Calculations on an interstitial Ru atom (Ruᵢ) in wurtzite gallium(III) nitride (charge +1, spin 1/2, about Cs symmetry, nucleus: Ga with 4 N at 1.93 to 1.95 Å, 3.93 Å from the atom with the most spin) with hybrid DFT (HSE06) (remark: this charge is never the stable one; the isotropic part lacks core polarization) yield a ⁶⁹Ga isotropic hyperfine coupling of 38.0 MHz and a Ga-69 dipolar hyperfine constant A_dip (A∥ = A_iso + 2A_dip) of 4.17 MHz.
With r2SCAN on HSE06 geometries, we obtain for Mg on Ga's site next to Mg on Ga's site in β-Ga2O3 (C2/m) (charge 0, spin 1, on the Ga site with 4 O at a mean 1.84 Å and the Ga site with 6 O at a mean 2.00 Å, about C1 symmetry, nucleus: Ga with 4 O at 1.82 to 1.88 Å, 1.88 Å from the atom with the most spin) (remark: the isotropic part lacks core polarization; in a test radical the isotropic part was over 25% off the all-electron value) a ⁶⁹Ga isotropic hyperfine coupling of -38.8 MHz and a Ga-69 dipolar hyperfine constant A_dip (A∥ = A_iso + 2A_dip) of -0.68 MHz.